Calculated properties

At the HSE06 level, Br3Fr2I2Li3 (C2/m) shows a mean atomic volume of 36 Å3/atom.

According to PBEsol, Ba3Cu2Cd2As4 (P-3m1) (remark: without LO-TO splitting) has a maximum zone-center phonon frequency (no LO-TO splitting) of 181 cm^-1.